DFT results

Q: What does DFT-r2SCAN give for the interface between Sc₅Sn₃ and GaSb(110)?
A: The interface energy is -0.32 J/m².

Q: What does DFT-r2SCAN give for the interface between Gd₃Si₅ and Si(110), with segregated Mg?
A: The interface energy is 0.91 J/m².

Q: What does DFT-r2SCAN give for the interface between Na and CdSe(0001)?
A: The interface energy is -2.87 J/m².

Task: estimate the DFT-r2SCAN result for the interface between PdSb and Si(111).
Answer: interface energy 0.26 J/m²

Q: What does DFT-r2SCAN give for LaB6 on AlAs(110)?
A: The interface energy is 1.43 J/m².

Task: estimate the DFT-r2SCAN result for the interface between ZrMo₂ and c-BN(001).
Answer: interface energy 3.23 J/m²

Task: estimate the DFT-r2SCAN result for ZrB2 on GaN(000-1).
Answer: interface energy 0.39 J/m²

Task: estimate the DFT-r2SCAN result for La3Sn7 on Ge(001).
Answer: interface energy 0.15 J/m²